Calculated properties

compound  case  theory  remark  result
the reaction CHCHCH* → CHCHC* + H* on Si-terminated Mo5Si3(110)  -  optB88-vdW//rev-vdW-DF2  the same calculation in rev-vdW-DF2 missed its lab check; the barrier may be too low, as DFT didn't follow the whole path; the barrier may be far too high, as the path may not begin at the reactant's lowest pose  activation barrier from the adsorbed reactant 1.17 eV
H₂O₂* → 2 OH* on PF₃-precovered Ir(111) (2.9 PF₃/nm²)  1.03 nm² cell  rev-vdW-DF2  this method missed its lab check on clean surfaces' barriers  activation barrier from the adsorbed reactant 0.06 eV; reverse activation barrier from the separately adsorbed products 2.39 eV; energy of the transition state less that on the clean surface, both relative to the gas -0.05 eV
reaction Ti(CH3CH(CH3)O)2* → Ti(CH3CH(CH2)O)(CH3CH(CH3)O)* + H* on Si/Ti-terminated C54-TiSi2(131) (axes a < b < c)  -  RPBE//rev-vdW-DF2  the barrier may be too low, as DFT didn't follow the whole path  activation barrier from the adsorbed reactant 0.93 eV
reaction AlCl₃F* → AlCl₃* + F* on Al-terminated Al₃Ta(110) precovered with 8.6 F per nm²  1.4 nm² cell  rev-vdW-DF2  this method missed its lab check on clean surfaces' barriers; the surface itself rearranges; an adsorbed state may be short-lived; only an estimate, as no saddle converged  activation barrier from the adsorbed reactant 1.79 eV
the reaction Al(CH3CH(CH2)CH3)Cl2* → AlCl2* + CH3CH(CH2)CH3* on Al/Ru-terminated RuAl(110)  -  r²SCAN+rVV10//rev-vdW-DF2  the same calculation in rev-vdW-DF2 missed its lab check; the slab's lower magnetic state isn't used  activation barrier from the adsorbed reactant 0.56 eV; energy of the transition state relative to the gas-phase reactant -2.34 eV
adsorbed CHCHCHCHCCHCH splitting into adsorbed CHCHCHCHC and C₂H₂ on the η2-CuAl(001) slab (Al/Cu-terminated, axes b < c < a)  -  rev-vdW-DF2  this method missed its lab check; the surface itself rearranges; only an estimate, as no saddle converged  activation barrier from the adsorbed reactant 1.88 eV
Mo((CH₃)₃CN)2(N(CH₃)₂)2* → Mo(CH₃C(CH₂)(CH₃)N)((CH₃)₃CN)(N(CH₃)₂)2* + H* on Mo(110) at an B precoverage of 24.0 nm⁻²  1.75 nm² cell  rev-vdW-DF2  this method missed its lab check on clean surfaces' barriers; the barrier may be far too high, as the path may not begin at the reactant's lowest pose; the search may have missed a lower arrangement of the layer  activation barrier from the adsorbed reactant 1.81 eV
dissociation of adsorbed CH₃CH₂OH into CH₃CH₂O* and H* on Ru(0001) carrying 0.6 p-cymene per nm²  1.59 nm² cell, cymene: p-cymene  rev-vdW-DF2  this method missed its lab check on clean surfaces' barriers  activation barrier from the adsorbed reactant 0.51 eV; reverse activation barrier from the separately adsorbed products 1.20 eV
surface decomposition of CH₃C(CH₂)CH₃* to CH₃C(CH₂)CH₂* + H* on the Al termination of NiAl(100)  -  rev-vdW-DF2  this method missed its lab check  activation barrier from the adsorbed reactant 1.05 eV; energy of the transition state relative to the gas-phase reactant -0.55 eV
surface reaction AlF₃_ads → AlF₂_ads + F_ads on single-crystal Rh(100)  -  optB88-vdW//rev-vdW-DF2  the same calculation in rev-vdW-DF2 missed its lab check  activation barrier from the adsorbed reactant 0.92 eV; energy of the transition state relative to the gas-phase reactant -0.48 eV
the reaction TaCp(CO)2* → Ta(CO)2* + (Cp)* on N-terminated ε-TaN(10-11)  -  RPBE//rev-vdW-DF2  a pose with a barely broken bond is lower; a much lower path may exist  activation barrier from the adsorbed reactant 1.32 eV
reaction CoCp(CO)2* → Co(CO)2* + (Cp)* on Si-terminated CoSi2(111) precovered with 16.1 Si per nm²  1.49 nm² cell  RPBE//rev-vdW-DF2  DFT didn't follow the whole path; the reactant is unbound in this method, so this means little  activation barrier from the adsorbed reactant 0.44 eV
transformation of surface-bound Hf(NH)I₄ into surface-bound Hf(HI)NI₃ on the hafnium/nitrogen-terminated (100) face of HfN  -  r²SCAN+rVV10//rev-vdW-DF2  the same calculation in rev-vdW-DF2 missed its lab check; the path's real top is probably higher; only an estimate, as no saddle converged  activation barrier from the adsorbed reactant 2.19 eV
reaction CH₃Br* → CH₃* + Br* on Si-terminated ZrSi₂(021) (axes c < a < b)  -  r²SCAN+rVV10//rev-vdW-DF2  the same calculation in rev-vdW-DF2 missed its lab check  activation barrier from the adsorbed reactant 0.82 eV; energy of the transition state relative to the gas-phase reactant 0.23 eV
reaction SiCl4* → SiCl3* + Cl* on Si-terminated IrSi(011) (axes b < a < c) precovered with 2.5 CH2CHCH2 per nm²  1.57 nm² cell  rev-vdW-DF2  this method missed its lab check on clean surfaces' barriers; the barrier may be too high, as the path starts above the reactants' lowest state  activation barrier from the adsorbed reactant 1.30 eV; energy of the transition state relative to the gas-phase reactant 0.91 eV; energy of the transition state less that on the clean surface, both relative to the gas 0.55 eV
reaction Zr(cyclo[CCHCHCHCH])(Cp)* → Zr(Cp)* + cyclo[CCHCHCHCH]* on Al-terminated D023-ZrAl3(110)  -  RPBE//rev-vdW-DF2  an adsorbate's ring lies on the surface, and has nearly left its metal  activation barrier from the adsorbed reactant 0.78 eV
Al(CH₃)₂(a) → Al(CH₃)(a) + CH₃(a) at the Al-terminated Ni₂Al₃(10-11) surface  -  RPBE//rev-vdW-DF2  -  activation barrier from the adsorbed reactant 0.00 eV
reaction Cu(dmap)2* → Cu(dmap)* + dmap* on Al-terminated θ-CuAl2(001) precovered with 2.7 CH3CH(CH2)CH3 per nm²  1.83 nm² cell, dmap: 1-dimethylamino-2-propoxide  RPBE//rev-vdW-DF2  the surface itself rearranges; the layer rearranges into a higher form than its reference, and a lower one may exist; the search may have missed a lower arrangement of the layer; the top lies below the separated reactants or products  activation barrier from the adsorbed reactant -0.01 eV
the reaction Ni(dmap)2* → Ni(dmap)* + dmap* on Ni/Si-terminated NiSi(111) precovered with 2.6 Si per nm²  1.54 nm² cell, dmap: 1-dimethylamino-2-propoxide  optB88-vdW//rev-vdW-DF2  the same calculation in rev-vdW-DF2 missed its lab check on clean surfaces' barriers; the path may rise further; only an estimate, as no saddle converged  activation barrier from the adsorbed reactant 0.16 eV; energy of the transition state relative to the gas-phase reactant -1.88 eV
the reaction Mo(PF3)6* → Mo(PF3)5* + PF3* on Si-terminated tetragonal MoSi2(112) precovered with 2.4 Cl per nm²  1.65 nm² cell  r²SCAN+rVV10//rev-vdW-DF2  the same calculation in rev-vdW-DF2 missed its lab check on clean surfaces' barriers  activation barrier from the adsorbed reactant 1.73 eV; energy of the transition state relative to the gas-phase reactant 0.99 eV; energy of the transition state less that on the clean surface, both relative to the gas 0.16 eV
the reaction Si2H6* → SiH3SiH2* + H* on Si-terminated tetragonal WSi2(112) precovered with 12.9 O per nm²  1.24 nm² cell  rev-vdW-DF2  this method missed its lab check on clean surfaces' barriers; the surface itself rearranges; may include a further rebuilding of the surface  activation barrier from the adsorbed reactant 1.32 eV; reverse activation barrier from the separately adsorbed products 1.51 eV; energy of the transition state relative to the gas-phase reactant 0.71 eV
Ti(C₆H₆)₂* fragmentation step giving Ti(C₆H₆)* + C₆H₆* on a Ti₅Si₃(0001) slab with an Si/Ti mixed termination  -  rev-vdW-DF2  this method missed its lab check  activation barrier from the adsorbed reactant 0.71 eV; energy of the transition state relative to the gas-phase reactant -1.86 eV
splitting of surface-bound CH₂ into surface-bound CH and H on the Al/Rh-terminated (110) face of RhAl already carrying 5.9 Al(CH₃) adsorbates per square nanometer  1.01 nm² cell  optB88-vdW//rev-vdW-DF2  the same calculation in rev-vdW-DF2 missed its lab check on clean surfaces' barriers; the surface itself rearranges; only an estimate, as no saddle converged  activation barrier from the adsorbed reactant 1.41 eV; energy of the transition state less that on the clean surface, both relative to the gas 1.47 eV